Calculated properties

Q: What does r2SCAN+rVV10 give for Cs2AgF4 (space group Cmce)?
A: The spin contribution to the Ag magnetic moment is 0.56 μ_B.